First-principles data

- adsorbed SiH2Cl2 on clean NiAl(110), adsorbed without dissociation, 1.08/nm²: vdW-DF2 (remark: partly dissociated, with a bond stretched by over 18%) shortest bond from adsorbate Si to surface Ni 2.36 Å
- SiH2Cl2 adsorbed on Ni-terminated δ-Ni2Si(100) (axes b < a < c) precovered with 2.9 PF3 per nm², 1.05 nm² cell: rev-vdW-DF2 (remark: the layer rearranges into a higher form than its reference, and a lower one may exist; it may split as it lands) shortest bond from adsorbate Si to surface Ni 2.20 Å, shortest bond from adsorbate H to surface Ni 1.55 Å, shortest bond from adsorbate Cl to surface Ni 2.39 Å, longest Cl-Si bond length within the adsorbate 2.18 Å, longest Si-H bond length within the adsorbate 1.74 Å
- SiH3 adsorbed on a bare NiSi(010) slab, Pnma convention with the shortest lattice constant along b, adsorbed without dissociation, 0.89/nm²: r2SCAN+rVV10 (remark: the thin slab distorts; the surface is metastable, as it has a lower form; at best metastable, as a reacted form is lower in r2SCAN+rVV10) shortest bond from adsorbate Si to surface Ni 2.31 Å, shortest bond from adsorbate Si to surface Si 2.33 Å, shortest bond from adsorbate H to surface Ni 1.60 Å, largest change in Si-H bond length on adsorption 0.170 Å